Computed values

[r2SCAN shifted to the HSE06 gap] Ho₃LaS₆ (P2₁/m): refractive index at 589 nm (along a) = 2.63, refractive index at 589 nm (along b) = 2.66, refractive index at 589 nm (perpendicular to the ab plane) = 2.66
[r2SCAN+rVV10] CuGeSnTe₃ (P2₁/m): field gradient Vzz (Cu) = -2.71 ×10²¹ V/m², field gradient's asymmetry (Cu) = 0.85, quadrupole coupling size (Cu) = 14.4 MHz, highest NQR line (Cu) = 8.02 MHz, field gradient Vzz (Sn) = -4.05 ×10²¹ V/m², field gradient's asymmetry (Sn) = 0.33
[r²SCAN] Co₄MgTi₅ (P4/mmm): states at the Fermi level = 0.54 per eV per atom
[r2SCAN+U] FeO₆PtSn (P4₂nm): states at the Fermi level per eV per atom of its element (Fe 3d) = 0.069, states at the Fermi level per eV per atom of its element (Pt 5d) = 0.70, states at the Fermi level per eV per atom of its element (Sn 5s) = 0.004, states at the Fermi level per eV per atom of its element (Sn 5p) = 0.019, states at the Fermi level per eV per atom of its element (O 2p) = 0.22
[r²SCAN] BaCu2Ga3 (P6/mmm): permittivity at 633 nm (ε1) = -14, permittivity at 633 nm (ε2) = 19
[r²SCAN] Au₃Ca₂Ga₄Sb (P-4m2): width of hyperbolic range = 0.00 eV, mean interband ε2 from 800 to 2500 nm = 43
[r²SCAN] BaPPt₃ (P4/nmm): field gradient Vzz (Ba) = -3.22 ×10²¹ V/m², field gradient's asymmetry (Ba) = 0.00, quadrupole coupling size (Ba) = 18.4 MHz, highest NQR line (Ba) = 9.19 MHz, field gradient Vzz (P) = 0.52 ×10²¹ V/m², field gradient's asymmetry (P) = 0.00
[r²SCAN] CCoGe₂MnY₂ (Cm): band centre from the Fermi level (filled shells, Ge 4s) = -9.09 eV, electrons per atom (filled shells, Ge 4p) = 3.1, band centre from the Fermi level (filled shells, Ge 4p) = -3.05 eV, electrons per atom (filled shells, C 2p) = 3.3, band centre from the Fermi level (filled shells, C 2p) = -3.58 eV